Calculated properties

SevenNet-0 (machine-learned potential) gives GdFeO3-type lanthanum vanadite (+1% biaxial strain parallel to (001)) an energy difference ΔE with respect to the unstrained lattice of 1.123 meV per atom and an average in-plane stress (σxx + σyy)/2 (tensile > 0) of 1.444 GPa.